Q: What does DD-PBE0 on HSE06 geometries give for Al on Si's site in 4H-SiC [P63mc] (4H polytype, charge 0, spin 1/2, on the hexagonal site of Si, about C1 symmetry, nucleus: C with 3 Si at 1.85 to 1.86 Å and 1 Al at 1.99 Å, 3.23 Å from the atom with the most spin) (remark: the cell is far too small for this state; sensitive to the k-mesh)?
A: The isotropic HFCC for ¹³C is 4.64 MHz, the dipolar ¹³C hyperfine coupling constant T (A∥ = a_iso + 2T) is 7.36 MHz and the spin-up minus spin-down electron count in the atom's Voronoi cell is 0.069 electrons.